| compound | space group | method | ΔH_f [eV atom⁻¹] |
|---|---|---|---|
| TlBa4InTa2O12 | No. 88 | r2SCAN meta-GGA | -2.83 |